Simulation summary

Q: What does DFT-r2SCAN give for Y6NiAl2 in P-62m?
A: The ε_1 at 633 nm is 2.3 and the imaginary permittivity ε″ at 633 nm is 13.

Q: What does r²SCAN+rVV10 give for Sr3AgGa in Cmcm?
A: The spectral reflectance R(λ) at 450 nm is 48 %, the spectral reflectance R(λ) at 550 nm is 55 %, the spectral reflectance R(λ) at 633 nm is 61 % and the spectral reflectance R(λ) at 650 nm is 61 %.

Q: What does r²SCAN+U give for Mg3MnO4 in Cmmm?
A: The E_hull is 21 meV atom⁻¹ and the density ρ is 4.08 g/cm³.

Task: estimate the r²SCAN+rVV10 result for Pb2PdBr6 in P21/c.
Answer: Pugh's ductility index (B/G) 2.54, P-wave velocity V_P 2.59 km/s, v_t 1.31 km/s, Debye velocity 1.47 km/s, Debye temperature θ_D 143 K and minimum phonon thermal conductivity 0.31 W m-1 K-1

Measurements on FeNi3 (phase not stated) find a Debye temperature of 400 K (calorimetric, approximate value, specific heat).
Q: What does DFT-r2SCAN give for FeNi3 in I4/mmm (remark: metallic, and in good metals electrons carry most of the heat)?
A: The electronic contribution to the thermal conductivity (WF law, PBEsol, 300 K) is 350 W m-1 K-1, the Pugh's ductility index (B/G) is 2.18, the P-wave velocity V_P is 6.17 km/s, the v_t is 3.29 km/s, the Debye velocity is 3.68 km/s, the Debye temperature θ_D is 495 K and the minimum phonon thermal conductivity is 1.4 W m-1 K-1.

Q: What does DFT-r2SCAN give for BaCaGa4O8 in Imm2?
A: The EFG V_zz (Ba) is -11.8 ×10²¹ V/m², the (V_xx − V_yy)/V_zz at the Ba site is 0.26, the absolute value of the nuclear quadrupole coupling constant of barium is 67.2 MHz, the highest Ba NQR frequency is 34.0 MHz, the EFG V_zz (Ca) is -3.17 ×10²¹ V/m² and the (V_xx − V_yy)/V_zz at the Ca site is 0.40.

Q: What does DFT-r2SCAN give for Sr3ScSn2O9 in P-3m1?
A: The density of states at the Fermi energy is 0.33 per eV per atom.

Q: What does r²SCAN+U give for FrNiFeF6 in Imma?
A: The Ni 3d PDOS per atom integrated over occupied states is 8.1, the Ni 3d-band center vs. VBM (occupied states) is -1.76 eV, the Fe 3d PDOS per atom integrated over occupied states is 5.5, the Fe 3d-band center vs. VBM (occupied states) is -6.28 eV, the F 2p PDOS per atom integrated over occupied states is 5.7 and the F 2p-band center vs. VBM (occupied states) is -3.42 eV.

Q: What does r²SCAN+U give for Ba2FeAs2O6 in C2/m?
A: The m_e* at 24° from c is 0.76 m_e, the electron m* (∥ b) is 2.0 m_e and the conduction-band effective mass at 10° from [101] is 2.4 m_e.

Task: estimate the r²SCAN+rVV10 result for Ag3Sn3Se8 in R-3m.
Answer: plasma energy 1.31 eV, Fermi velocity v_F (rms) 1.78 ×10⁵ m/s, resistivity–mean free path product (ρλ) 58.3 ×10⁻¹⁶ Ω m², lowest Drude plasma frequency 1.28 eV, maximum plasma energy ħω_p 1.32 eV and ρλ product along the best axis 56.5 ×10⁻¹⁶ Ω m²

Task: estimate the DFT-r2SCAN result for Sc2Au2Bi in P4/mbm.
Answer: d_NN(Au–Au) 2.86 angstrom, closest Sc–Au contact distance 2.89 angstrom and closest Au–Bi contact distance 3.11 angstrom

Q: What does r²SCAN+rVV10 give for Na2Cu2PuTe4 in C2/m?
A: The average Bader volume of Na is 10.5 Å³, the average Bader volume of Cu is 15.4 Å³, the average Bader volume of Pu is 21.5 Å³ and the average Bader volume of Te is 41.9 Å³.

Q: What does DFT-r2SCAN give for Ba2Ru2P2N in C2/m?
A: The N 2p PDOS per atom integrated over occupied states is 4.1 and the occupied N 2p band centre relative to E_F is -4.75 eV.

Task: estimate the DFT-r2SCAN result for LaNi9Ge4 in I4/mcm.
Answer: σ_abs/V for a small spherical nanoparticle in water at λ = 400–700 nm 19 μm²/μm³ and σ_abs/V for a small spherical nanoparticle in water at λ = 700–1350 nm 6.7 μm²/μm³

Q: What does r²SCAN+rVV10 give for MnGeOSe in P4/nmm?
A: The E_hull is 444 meV atom⁻¹, the crystal binding energy relative to isolated atoms is 4.00 eV per atom and the density ρ is 4.38 g/cm³.

Task: estimate the DFT-r2SCAN result for fluorite-type CuAl2.
Answer: Cu 3d PDOS per atom integrated over occupied states 9.7, occupied Cu 3d band centre relative to E_F -4.28 eV, Al 3p PDOS per atom integrated over occupied states 2.3 and occupied Al 3p band centre relative to E_F -3.55 eV

Q: What does r²SCAN+U give for LiCrVO4 in Imma?
A: The conduction-band density-of-states effective mass is 3.7 m_e, the conduction band effective density of states N_c at room temperature is 1.8e+20 cm^-3, the energy offset of the next same-spin conduction band is 0.12 eV, the hole effective mass m_h* is 7.7 m_e, the valence band DOS mass is 5.6 m_e and the valence-band effective DOS at room temperature is 3.4e+20 cm^-3.

Task: estimate the r²SCAN+U result for BiFe(BO3)2 in R-3.
Answer: conduction-band density-of-states effective mass 22 m_e, conduction band effective density of states N_c at room temperature 2.7e+21 cm^-3, energy offset of the next same-spin conduction band 0.00 eV, hole effective mass m_h* 1.8 m_e, valence band DOS mass 2.1 m_e and valence-band effective DOS at room temperature 7.4e+19 cm^-3

Task: estimate the DFT-r2SCAN result for Sr2AuGa3 in P-6m2.
Answer: strontium site moment 0.04 μB and gold site moment 0.03 μB

Q: What does r²SCAN+rVV10 give for C10H21Cl2N3OPt in P-1?
A: The volume is 9 Å3/atom.

Q: What does r²SCAN+U give for Ra2LaWO6 in R-3m?
A: The E_hull is 8 meV atom⁻¹ and the density ρ is 8.71 g/cm³.

Task: estimate the DFT-r2SCAN result for YPdIn in Pnma.
Answer: spectral reflectance R(λ) at 450 nm 49 %, spectral reflectance R(λ) at 550 nm 53 %, spectral reflectance R(λ) at 633 nm 58 % and spectral reflectance R(λ) at 650 nm 57 %

Q: What does DFT-r2SCAN give for Bi2MnPtO8 in Cmmm?
A: The Bi 6s PDOS per atom integrated over occupied states is 1.3, the occupied Bi 6s band centre relative to E_F is -9.39 eV, the Bi 6p PDOS per atom integrated over occupied states is 1.1, the occupied Bi 6p band centre relative to E_F is -5.46 eV, the Mn 3d PDOS per atom integrated over occupied states is 4.9 and the occupied Mn 3d band centre relative to E_F is -3.74 eV.

Task: estimate the r²SCAN+U+rVV10 result for BiCrO4 in P2/c.
Answer: bulk elastic modulus 73 GPa

Task: estimate the r²SCAN+U+rVV10 shifted to the HSE06 gap result for Cs3SrMn2Br9 in P-3m1.
Answer: direct optical absorption onset E_onset at 1 μm⁻¹ 5.06 eV, calculated optical absorption onset relative to E_g 0.22 eV, direct optical absorption onset E_onset at 10 μm⁻¹ 5.16 eV, absorption coefficient at 589 nm from direct transitions 0.00 per μm and ideal solar conversion efficiency of a 0.5 micron thick PV cell without phonon-assisted absorption 0.0 %

Task: estimate the DFT-r2SCAN result for Ce2TaMoN6 in P21/c.
Answer: average Bader volume of Ce 15.9 Å³, average Bader volume of Ta 9.5 Å³, average Bader volume of Mo 9.5 Å³ and average Bader volume of N 12.1 Å³

Q: What does r²SCAN+rVV10 give for Rb3LiNp3S8 in R-3m?
A: The separation of the two highest valence bands in the VBM spin channel is 0.02 eV.

Task: estimate the r²SCAN+rVV10 result for TlIF in P21/c.
Answer: EFG V_zz (F) 4.16 ×10²¹ V/m² and (V_xx − V_yy)/V_zz at the F site 0.40

Task: estimate the r²SCAN+rVV10 result for AgSbCl4 in C2/c.
Answer: valence band DOS mass 1.4 m_e, valence-band effective DOS at room temperature 4e+19 cm^-3 and ΔE(VB1–VB2) 0.14 eV

Q: What does r²SCAN+rVV10 give for La5YAs6 in C2/m?
A: The E_form is -1.8 eV per atom.

Task: estimate the r²SCAN+rVV10 result for Tl3MnPu2Te6 in C2/m.
Answer: DOS at the Fermi level (SOC included) 0.45 per eV per atom

Task: estimate the DFT-r2SCAN result for AgCo5S8 in F-43m.
Answer: elastic tensor component C11 166 GPa, elastic tensor component C12 82.6 GPa and elastic tensor component C44 45.2 GPa